First-principles data

| crystal | space group | theory | remark | energy of mixing from LaTi2O6 and LaSn2O6 in the I-42m structure [meV/atom] |
|---|---|---|---|---|
| SnTiLaO6 | I-4 | r2SCAN | doubtful: the cell and its end members may not have kept one structure | 6.890 |